CdAuP [#194] by PBEsol → heat of formation 0.12 eV/atom
ilmenite CdSnO₃, uniaxial strain ε = +1.2% along [11̄00] by PET-MAD-S 1.6 (machine-learned potential) → strain energy Es 1.033 meV atom⁻¹, axial stress under uniaxial loading (tensile positive) 2.113 GPa
gray As [#166], ε_biax = -2.4% in the (0001) plane by LDA (remark: doubtful: it relaxed to a cell whose proportions differ from the given one's by over 8%) → strain energy Es 11.23 meV atom⁻¹, ⟨σ∥⟩ (tension positive) -3.385 GPa
In₂GeF₄ [#139] by HSE06 → energy at which optical absorption first reaches 10 per micrometre 2.587 eV, power reflection coefficient at 589 nm 23.77 %, n at 589 nm 2.903, 589 nm extinction coefficient 0.001, n at 193 nm 1.533, 193 nm extinction coefficient 0.909
YPtSiGe [#38] by AM05 (remark: doubtful: it includes the strain energy of another functional's geometry) → E − E(C2/m ordering) 20.40 meV atom⁻¹
W₃Ir [#223] by SOGGA → heat of formation -0.02 eV/atom
TiAu₂ [#139], ε_biax = +0.75% in the (110) plane by AM05 (remark: doubtful: the smearing may have much effect on the result) → total magnetic moment per atom 0.08 Bohr magnetons per atom
Mn₂IrRh₂PtAl₂ [#82] by r2SCAN+rVV10 → total magnetic moment per atom 1.14 Bohr magnetons per atom
Sn2SSe3 [P3m1] by TASK → density of states within about 0.2 eV of the Fermi energy 0.234 states/eV per atom
Re₂SSeTe₂ [#160] by r2SCAN → density of states within about 0.2 eV of the Fermi energy 0.539 states/eV per atom, spin polarization near the Fermi level 68.57 %, largest single-site spin moment (m_max) 0.935 μ_B
TaNbRu₂Cu₄ [#25] by PBEsol → density of states within about 0.2 eV of the Fermi energy 0.669 states/eV per atom
CoNiCl6 [P-31m], +2% uniaxial strain along [0001] by rev-vdW-DF2 → spin polarization near the Fermi level 97.91 %, largest single-site spin moment (m_max) 0.750 μ_B, strain energy Es 2.030 meV atom⁻¹, axial stress under uniaxial loading (tensile positive) 1.796 GPa